First-principles data

## Bi6GaNb3O18 [P1]
r²SCAN results
bulk modulus under hydrostatic loading: 75.1 GPa